1. tetragonal CaPtGa$_5$ (P4/mmm), Cd$_{\mathrm{Ga}}$ center (12-fold site), 1 in every 20 substituted: SCAN+rVV10 density of states N(E) averaged over approximately E$_F$ ± 0.4 eV 0.284 states/eV per atom
2. cubic Ni$_4$CuIn (F$\bar{4}$3m), Zn$_{\mathrm{Ni}}$ center, 1 in every 16 substituted: rSCAN (remark: not the ground state; doubtful) density of states N(E) averaged over approximately E$_F$ ± 0.4 eV 0.926 states/eV per atom
3. trigonal Sc$_2$Pt$_3$Sn (P$\bar{3}$m1): HSE03 density of states N(E) averaged over approximately E$_F$ ± 0.4 eV 0.411 states/eV per atom
4. triclinic Sn$_3$Si$_4$C$_3$ (P1), B$_{\mathrm{C}}$ center (site 3 of 3), 1 in every 9 substituted: DFT-PBEsol density of states N(E) averaged over approximately E$_F$ ± 0.4 eV 0.186 states/eV per atom
5. Sc4PdCu2Ga (R-3m): r²SCAN+D3(BJ) density of states N(E) averaged over approximately E$_F$ ± 0.4 eV 0.642 states/eV per atom
6. tetragonal La$_5$Cu$_4$P$_4$O$_4$Cl$_2$ (I4/mmm), neutral Cl$_{\mathrm{Cu}}$ center, supercell size: 38 atoms: vdW-DF3-opt1 (remark: doubtful: the cell, or its vacuum, may be too small for this result) density of states N(E) averaged over approximately E$_F$ ± 0.4 eV 0.165 states/eV per atom
7. MnIr3Al2 (P-3m1), Ge substituting for Al, 1 in 12: r²SCAN+rVV10 density of states N(E) averaged over approximately E$_F$ ± 0.4 eV 0.275 states/eV per atom, spin polarization near the Fermi level 60.91 %, largest local spin magnetic moment μ$_{spin}$ 3.835 μB
8. tetragonal La$_9$ScSn$_2$ (P4/mmm), In$_{\mathrm{Sn}}$ center, 1 in every 4 substituted: HISS density of states N(E) averaged over approximately E$_F$ ± 0.4 eV 1.051 states/eV per atom
9. Chevrel-phase YMo$_6$S$_8$, neutral Y$_{\mathrm{Mo}}$ center, supercell size: 30 atoms: HSE03 (remark: doubtful: the average over energy may be far from the value at the Fermi level itself, and can even change the other way) density of states N(E) averaged over approximately E$_F$ ± 0.4 eV 0.156 states/eV per atom
10. Pb2HfNbO6 (I4mm), neutral vacancy on the O sublattice (site 3 of 3), periodic cell with 30 atoms: MVS density of states N(E) averaged over approximately E$_F$ ± 0.4 eV 0.339 states/eV per atom
11. Si8CGe7 (Pm), Al substituting for Si (site 3 of 8), 1 in 16: DFT (LDA) density of states N(E) averaged over approximately E$_F$ ± 0.4 eV 0.146 states/eV per atom
12. Sr6NbO8 (Fm-3m), neutral O vacancy (6-fold site), 30-atom cell: DFT-r2SCAN density of states N(E) averaged over approximately E$_F$ ± 0.4 eV 0.421 states/eV per atom
13. orthorhombic CaTi$_2$O$_4$ (Cmcm), Sb$_{\mathrm{Ca}}$ center, 1 in every 6 substituted: DFT-PBEsol density of states N(E) averaged over approximately E$_F$ ± 0.4 eV 0.428 states/eV per atom
14. monoclinic YNiAu (P2$_1$/c), In$_{\mathrm{Au}}$ center, 1 in every 8 substituted: DFT-PBEsol density of states N(E) averaged over approximately E$_F$ ± 0.4 eV 0.672 states/eV per atom
15. Nb8ReN9 (Cm), close pair: HSEsol density of states N(E) averaged over approximately E$_F$ ± 0.4 eV 0.203 states/eV per atom
16. Sc8Se3S4 (C2/m), neutral Sc vacancy (next to 3 S and 2 Se), 30-atom cell: r²SCAN+SOC density of states N(E) averaged over approximately E$_F$ ± 0.4 eV 0.483 states/eV per atom